Computed values

When SrMgF4 in Cmc21 is calculated with r²SCAN+rVV10, the bulk modulus is 76 GPa.

We ran r²SCAN+rVV10 on orthorhombic Zn₂Mn₂RbAs₃ in Pmna and found that its largest atomic moment is 3.93 μB, its magnetisation is 0.00 T and its lead of parallel spins over the best other order is -305 meV per magnetic atom.